With r2SCAN, we obtain for an O atom (bonded to 3 In; to 4 In without the defect; 2.40 Å from the defect) at an O vacancy (charge +2; the missing O was bonded to 3 In and 1 Ga; nearest metals In at 2.4 Å, In at 2.4 Å, In at 2.7 Å, Ga at 3.0 Å and Ga at 3.5 Å) in amorphous ternary oxide containing indium and gallium in a mole ratio of 3 to 1 (remark: not checked against measurements; a learned potential made the glass; includes a lasting rearrangement of the glass; without the cell's charged background, about 0.2 eV higher per unit of positive charge; with the core hole its sign may differ) an initial-state O 1s core-level binding energy shift relative to the O average in the defect-free film of 0.02 eV and an O 1s binding energy shift without final-state effects, relative to the same atom in the absence of the defect of -0.07 eV.
Calculations on the gas-phase dissociation SnMeEt⁻ → SnEt⁻ + CH3 with ωB97M-V//ωB97X-D3(BJ) (remark: not checked against measurements) yield a dissociation energy at 0 K of 2.26 eV.
Calculations on the reaction H(g) + SiH3* → SiH2* + H2(g) (abstraction by a radical) at a surface C atom on (000-1)-oriented 4H-SiC with an otherwise H-saturated surface (H* on a neighboring C, 0.98 nm² periodic cell) with r2SCAN+rVV10 (remark: the saddle may be that of another motion; so low a frequency is only rough) yield a lower bound on the imaginary frequency of the transition state of 118 1/cm.
With r2SCAN+rVV10, we obtain for zincblende Al$_{0.75}$Sc$_{0.25}$N with 12.5% Hf and 4.17% charge-compensating vacancies on the cation sublattice (no applied stress, one SQS realization with cell contents Al$_{28}$Sc$_{12}$Hf$_6$N$_{48}$) an effective number of nearest neighbors of N of 3.7 and a mean N bond length of 1.958 Å.